Simulation summary

crystal & symmetry & system & functional & result \\
\hline
V$_{4}$C$_{2}$AsSe & P$\bar{6}$m2 & same cell size and shape as Ti$_{4}$C$_{2}$AsSe & HSE12s+SOC & density of states within about 0.2 eV of the Fermi level 0.493 states/eV per atom \\
AlB$_{4}$N$_{5}$ & I$\bar{4}$m2 & - & SevenNet-l3i5 (machine-learned potential) & lowest optical phonon at the zone centre (negative if imaginary) 216.9 cm⁻¹ \\